Simulation summary

DFT (r2SCAN) predicts that Hf3Cu4Ga2 (C2/m) has a mean Bader charge (Hf) of 1.53 e, a mean Bader charge (Cu) of -0.77 e and a mean Bader charge (Ga) of -0.75 e.
DFT (r2SCAN) predicts that Cs2TlPaF8 (I-4m2, tetragonal) has a mean Bader charge (Cs) of 0.93 e, a mean Bader charge (Tl) of 0.91 e, a mean Bader charge (Pa) of 3.28 e and a mean Bader charge (F) of -0.76 e.
DFT (r2SCAN) gives Hf2NiPdSn2 (Pm, monoclinic) a mean Bader charge (Hf) of 1.65 e, a mean Bader charge (Ni) of -1.19 e, a mean Bader charge (Pd) of -1.53 e and a mean Bader charge (Sn) of -0.29 e.
DFT (r2SCAN) predicts that Sc3ZnAl3 (Imm2, orthorhombic) has a mean Bader charge (Sc) of 1.32 e, a mean Bader charge (Zn) of -1.58 e and a mean Bader charge (Al) of -0.79 e.
r2SCAN+U predicts that CuMgPtO4 (Imma, orthorhombic) has a mean Bader charge (Cu) of 1.20 e, a mean Bader charge (Mg) of 1.75 e, a mean Bader charge (Pt) of 1.58 e and a mean Bader charge (O) of -1.13 e.
DFT (r2SCAN) gives ScRu2RhGa4 (R-3m, rhombohedral) a mean Bader charge (Sc) of 1.47 e, a mean Bader charge (Ru) of -0.93 e, a mean Bader charge (Rh) of -0.66 e and a mean Bader charge (Ga) of 0.26 e.
DFT (r2SCAN) predicts that Ni2PtZn (I-4m2, tetragonal) has a mean Bader charge (Ni) of 0.16 e, a mean Bader charge (Pt) of -0.83 e and a mean Bader charge (Zn) of 0.51 e.
DFT (r2SCAN) predicts that Y3Ru3Zn8 (Immm, orthorhombic) has a mean Bader charge (Y) of 1.66 e, a mean Bader charge (Ru) of -0.65 e and a mean Bader charge (Zn) of -0.38 e.
DFT (r2SCAN) predicts that Fe2RhAl3 (P4/mmm, tetragonal) has a mean Bader charge (Fe) of -1.38 e, a mean Bader charge (Rh) of -2.24 e and a mean Bader charge (Al) of 1.67 e.
DFT (r2SCAN) predicts that MnGe (P6/mmm, hexagonal) has a mean Bader charge (Mn) of 0.32 e and a mean Bader charge (Ge) of -0.32 e.
DFT (r2SCAN) predicts that Ba3Pd8Pt (R-3m, rhombohedral) has a mean Bader charge (Ba) of 1.23 e, a mean Bader charge (Pd) of -0.36 e and a mean Bader charge (Pt) of -0.79 e.
DFT (r2SCAN) predicts that Sc5W2C7 (Cmmm, orthorhombic) has a mean Bader charge (Sc) of 1.68 e, a mean Bader charge (W) of 0.96 e and a mean Bader charge (C) of -1.47 e.
DFT (r2SCAN) predicts that Sr3N2 (Ia-3, cubic) has a mean Bader charge (Sr) of 1.35 e and a mean Bader charge (N) of -2.03 e.
DFT (r2SCAN) gives K2BaPb4 (C2/c, monoclinic) a mean Bader charge (K) of 0.72 e, a mean Bader charge (Ba) of 1.28 e and a mean Bader charge (Pb) of -0.68 e.
DFT (r2SCAN) gives Cu2Al2TeSe3 (C2, monoclinic) a mean Bader charge (Cu) of 0.37 e, a mean Bader charge (Al) of 2.15 e, a mean Bader charge (Te) of -1.12 e and a mean Bader charge (Se) of -1.31 e.
DFT (r2SCAN) predicts that Lu2GaSbO7 (Imma, orthorhombic) has a mean Bader charge (Lu) of 2.25 e, a mean Bader charge (Ga) of 2.02 e, a mean Bader charge (Sb) of 3.09 e and a mean Bader charge (O) of -1.37 e.